According to r²SCAN, the (111) surface of ordered Ta1.5Nb0.5Ni (space group Fmm2, no. 42) (spin-restricted) has a surface energy σ of 2.9 J m-2. At the r²SCAN level, Bi11InPd6 (space group C2, no. 5) shows a density ρ of 10.85 g/cc, a formation energy with respect to competing phases of 22 meV per atom, a cohesive energy per atom of 3.12 eV per atom and a Fermi-level density of states of 0.41 per eV per atom. According to r²SCAN, B3Nb2Pb (space group Cmmm, no. 65) has an average volume per atom of 14 A^3/atom. According to r²SCAN, the (102) surface of Cu6IrO8 (space group P2/m, no. 10) (slab: large) has a H2O adsorption energy using the regularized-restored SCAN (r²SCAN) functional of -1.44 eV, a NH3 adsorption energy using the regularized-restored SCAN (r²SCAN) functional of -2.01 eV and a r2SCAN adsorption energy difference (H2O minus NH3) of 0.57 eV. At the r²SCAN level, the (100) surface of Gd2Mg3Si3O12 (space group I41/acd) (remark: may be polar) shows a surface energy σ of 1.8 J m-2. At the r²SCAN level, the (103) surface of Co2LuP2 (space group I4/mmm, no. 139) shows a surface energy σ of 1.5 J m-2. According to r²SCAN, the (001) surface of AlCo2Fe5 (space group Pmma, no. 51) has a surface energy σ of 1.8 J m-2. According to r²SCAN, Ga5GeTi2 (space group P4/mmm, no. 123) has a net spin moment of 0.0 Bohr magnetons per atom. According to r²SCAN, Be2MgO8P2 (space group P-3c1, no. 165) has a shear elastic modulus of 35 GPa and a Young's modulus of 96 GPa. At the HSEsol level, BeO9Si4 (space group C2, no. 5) shows a calculated smallest valence-to-conduction band separation at the same k-point of 7.71 eV, a density ρ of 2.68 g/cc and a formation energy with respect to competing phases of 26 meV per atom. According to r2SCANh, CuS12TlZn10 (space group P3, no. 143) has a calculated bandgap of 1.8 eV. At the r²SCAN level, ordered Mg0.9375Zn0.0625S (space group I-43m, no. 217) shows a self-trapping energy EST of a hole of 0.12 eV and a depth of the in-gap state of the self-trapped hole of 0.81 eV.